r²SCAN+rVV10 predicts that C6H8Cl2F3N3 (Cmcm) has an E_above_hull of 192 meV atom⁻¹, a cohesive energy per atom of 4.39 eV/atom and a volumetric mass density of 1.83 g/cc.
r2SCAN gives Sr2N2Cl (C2/c) an E_above_hull of 15 meV atom⁻¹, a cohesive energy per atom of 4.27 eV/atom and a volumetric mass density of 3.96 g/cc.